First-principles data

formula; space group; case; method; remark; result
H₃GaNF₃; C2; -; evGW0@r²SCAN; -; "computed maximum bandgap in the neighbourhood of the Fermi energy 10.03 eV; computed energy gap between occupied and unoccupied states 10.03 eV"
ordered Sn₀.₂Ge₀.₈Se₀.₄Te₀.₆(112̄0) surface; R3m; 6.2-Å-thick slab; HSE12; doubtful: the cell's symmetry or starting geometry may have kept it from a lower structure; computed direct gap Eg,dir 1.356 eV
Ta₄GaTe₄Se₄; F4̄3m; substitutional Ge on the Ga site, 1 out of 4; PET-MAD-S 1.6 (machine-learned potential); -; energy of substitution 0.91 eV
MgPd2; Pnma; -; PBEsol; -; density of states N(E) averaged over approximately EF ± 0.4 eV 0.396 states/eV per atom
WAg(100) surface; Cmme; 6.3-Å-thick slab; LDA; doubtful: it includes the strain energy of another functional's geometry; surface energy γ 2.30 J/m^2
ordered Mg₂Si₀.₂₅Sn₀.₇₅; Pm3̄m; -; r²SCAN+D3(BJ)-ATM+SOC; -; V/N 24.2 Å^3/atom
InAl₈; I4/mmm; -; HSE06; doubtful; density of states N(E) averaged over approximately EF ± 0.4 eV 0.394 states/eV per atom
Ru₂IrSi₃(101) surface; P4/mmm; 11.2-Å-thick slab; PBEsol; -; surface energy γ 2.03 J/m^2